DFT (r2SCAN) predicts that tetragonal Ni4CBi2 (I4/mmm, #139) has an average QTAIM charge of Ni of 0.15 e, an average QTAIM charge of C of -1.01 e and an average QTAIM charge of Bi of 0.21 e.
DFT (r2SCAN) gives orthorhombic MnFeCo2P2 (Pmc21, #26) a ρλ along the worst axis of 63.2 ×10⁻¹⁶ Ω m² and a charge-current spin polarization Pj of 46 %.